{"compound": "interstitial Mo solute atom in hydrogenated amorphous silicon carbonitride SiCN:H (39% H)", "system": "charge state +3, EF at midgap, averaged over the lowest-energy site of each cell", "method": "DD-PBE0 on r2SCAN geometries", "remark": "not checked against measurements; the glass is a bond-switching model; the glass settled further in some cells", "E_sol (ref. free Mo atom) [eV]": 1.80}
{"compound": "neutral Fe atom interacting with a neutral Pt atom in vacuum", "system": "lowest electronic state found, relative to the separated-atom limit", "method": "scalar-relativistic CCSD(T)", "remark": "not checked against measurements", "interatomic potential at 0.3 Å [eV]": 11056.8, "interatomic potential at 0.35 Å [eV]": 7307.8, "interatomic potential at 0.9 Å [eV]": 243.8}
{"compound": "diamond-cubic Ge", "space_group": "Fd-3m", "system": "S on a lattice site, q = +1, 1 unpaired spin, defect density 1e20 cm⁻³, without phonon-carrier scattering", "method": "PBEsol (partly with r2SCAN force constants) + T-matrix and Boltzmann transport", "remark": "the same calculation in r2SCAN missed its lab check on dopants that give free carriers; leaves out scattering by the defect's spin or reorientation; from a small supercell, whose images affect the defect strongly; the host's gap nearly or wholly closes in this functional; sensitive to a small gap between the defect's levels", "lattice contribution to the thermal conductivity at 200 K [W/m-K]": 45.9, "lattice contribution to the thermal conductivity at 400 K [W/m-K]": 25.6, "lattice contribution to the thermal conductivity at 600 K [W/m-K]": 17.4}
{"compound": "a shorted capacitor of tetragonal (P4mm) BaTiO3 (001) between RuO2-ended SrRuO3(001) electrodes", "system": "21 cation planes thick, ending in BaO, cubic perovskite SrRuO3 strained to fit the film, abrupt single-domain model", "method": "LDA on r2SCAN+rVV10 geometries", "remark": "the same calculation in r2SCAN+rVV10 missed its lab check; sensitive to spin; a band edge is near the Fermi level in r2SCAN+rVV10, so carriers may spill into the film; includes any change in the interface's bonding", "ferroelectric modulation of the electron barrier height (polarisation away from minus towards the electrode) [eV]": 0.76}
{"compound": "NaCl-type MgO with 2 Be substituted for Mg per 16 formula units", "system": "one quasi-random cell, (111) film clamped to the lattice of NbN, space group P1, pseudocubic axes a ≤ b ≤ c", "method": "GGA-PBEsol", "remark": "not checked against measurements; includes local shifts around the defects", "polar displacement parallel to a averaged over magnesium sites [angstrom]": 0.028, "average b-axis polar displacement of magnesium atoms [angstrom]": 0.033, "mean Mg polar displacement along the c axis [angstrom]": 0.029, "polarization estimated from nominal ionic charges [μC/cm²]": 22.0}
{"compound": "trimethylsilylated α-cristobalite SiO2(101) with 2.4 OSiMe3 and 2.4 OH per nm²", "system": "etch step (*O)Si(CH3)3 + HF(g) + NH3(g) → (*O)SiF(CH3)2 + CH4(g) + NH3(g) (HF replacing CH3, with NH3 as the proton's relay), periodic surface cell, 1.63 nm² in area", "method": "ωB97M-V//r2SCAN+rVV10 with a CCSD(T) cluster correction", "remark": "not checked against measurements; a better way to the gas may need less", "combined desorption energy of the two gas-phase products [eV]": 0.65}
{"compound": "diamond cubic Si", "space_group": "Fd-3m", "system": "interstitial Ti, charge +1, spin 3/2, about Td symmetry, nucleus: Si with 4 Si at 2.33 to 2.42 Å and 1 Ti at 2.47 Å, 2.47 Å from the atom with the most spin, mean of 4 alike", "method": "PBEsol on HSE06 geometries", "Voronoi spin population of the atom [electrons]": 0.062}
{"compound": "H at an interstitial site in amorphous In-Ga-Zn oxide (In:Ga:Zn = 2:2:1 at. ratio)", "system": "charge state +1, H forms a hydroxyl on an O with one Zn (1.99 Å) and two In neighbours (2.16, 2.51 Å), nearest other O 2.17 Å from H", "method": "r²SCAN", "remark": "a learned potential made the glass; this method's wavenumbers just missed their lab check", "harmonic O-H stretching frequency [1/cm]": 3631, "d(O–H) [angstrom]": 0.971, "Bader atomic charge of H [e]": 0.58}
{"compound": "outward diffusion of O at the Al/Rh-terminated RhAl(110) surface", "system": "the most weakly bound atom of an adsorbed layer of 5.3 O atoms/nm² (4 per cell), with the others left on the surface, from its most stable site 2.15 to 4.3 Å deep to that up to 2.15 Å deep", "method": "r2SCAN+rVV10 + harmonic transition-state theory on rescaled rev-vdW-DF2 geometries and vibrations", "remark": "not checked against measurements", "log₁₀ rate constant (s⁻¹) at 200 °C": 10.8, "log₁₀ rate constant (s⁻¹) at 300 °C": 11.2, "log₁₀ rate constant (s⁻¹) at 400 °C": 11.5}
{"compound": "bare, unpassivated amorphous InGaZnO4", "system": "Cl atom (bonded to 2 Zn of the surface) of reacted SiMe3Cl (split into C3H9Si (on O) and Cl (on Zn)), surface concentration Γ = 0.86 nm⁻²", "method": "HSE06 ΔSCF on r2SCAN+rVV10 geometries", "remark": "its lab check passed, but had no case like this; one small patch, and a learned potential made the glass; other products may be lower", "EB(Cl 2p3/2) (adsorbate-free surface E_vac = 0, calibrated to one experimental line) [eV]": 204.70}
{"compound": "reaction NH* + O* → OH* + N* on Sc/Si-terminated ScSi(010) (axes c < a < b)", "method": "r2SCAN+rVV10//rev-vdW-DF2", "remark": "the same calculation in rev-vdW-DF2 missed its lab check; the program warned about an electronic state; a lower minimum lies just before the saddle; the top lies below the separated reactants or products", "ETS − EIS, with the reactants adsorbed separately as the initial state [eV]": 0.11}
{"compound": "W (110), bare", "system": "reaction [C4H10O3Si]H* + MoCl5 → [C4H10O3Si]MoCl4* + HCl at a full inhibitor layer of butyltrihydroxysilane (bound by Si(nBu)(OH)3 → SiC4H11O3* + ½ H2; 5.4 per nm²), 1.48 nm² periodic slab, gas held at 10 Pa", "method": "transition-state theory on rev-vdW-DF2//r2SCAN+rVV10", "remark": "not checked against measurements; each molecule is taken to wait as the bound ion; from a constrained structure, not a true saddle; the adsorbed precursor is ionized, so this holds only at about one per cell; with estimated vibrations", "kB T² d ln k/dT for the reaction from the adsorbed state at 400 °C [eV]": 2.51, "common logarithm of the forward reaction rate coefficient (per second, from the adsorbed state) at 400 °C": -7.4}
{"compound": "gaseous Rh(dmae)", "system": "name: (2-dimethylaminoethoxo)rhodium", "method": "ωB97M-V//ωB97X-D3(BJ)", "remark": "a ground state's spin is unsure", "Rh 5s weight in the excess-electron MO of the relaxed anion [%]": 72, "proportion of the added electron's orbital lying outside the occupied shells of the free atoms at the optimized anion geometry [%]": 20, "√⟨r²⟩ of the excess-electron orbital at the anion's equilibrium structure [angstrom]": 2.6}
{"compound": "the gas-phase ion-pair formation e⁻ + MeCHO → CH3CO⁺ + H⁻ + e⁻", "system": "parent molecule: acetaldehyde", "method": "B2GP-PLYP-D3(BJ)//ωB97X-D3(BJ)", "remark": "not checked against measurements", "thermochemical onset at 0 K [eV]": 10.09}
{"compound": "surface-fluorinated bixbyite In2O3(111) (F coverage: 3.4 atoms/nm²)", "system": "reaction In(NMe2)3* → In vacancy + In(NMe2)3(g) at a top In atom (originally bonded to 3 O and 3 F), periodic surface cell, 1.78 nm² in area", "method": "ωB97M-V//r2SCAN+rVV10", "remark": "not checked against measurements; a state may be metastable", "desorption energy (E_des) of the etch product [eV]": 5.15}
{"compound": "fluorinated monoclinic ZrO2(-111), with 18.0 F per nm²", "system": "band of the Zr-F stretch of F bonded to two Zr (mixed with the antisymmetric Zr-F stretch of F bonded to three Zr; skeletal bend at Zr bonded to five F and three O; 6 modes per cell), computational cell 1.3 nm² in area", "method": "r2SCAN+rVV10", "remark": "less sure, as it couples to atoms that were held", "contribution of the assigned motion to the band [%]": 49}